DFT results

Crystal  Space group  System  Method  Remark  Surface binding energy per adsorbed Cl atom with respect to ½ Cl2 (negative if favourable, not ZPE-corrected) [eV]
tetragonal NbAs (niobium arsenide)  #109  unsupported 0.68-nm-thick nanosheet with (112) faces, made, 6 atomic layers thick, inequivalent surfaces, Nb-terminated top covered by an ordered chlorine overlayer at 3.2 atoms nm⁻²  DFT-r2SCAN  not checked against measurements; magnetic here, unlike the bulk, perhaps spuriously  -3.27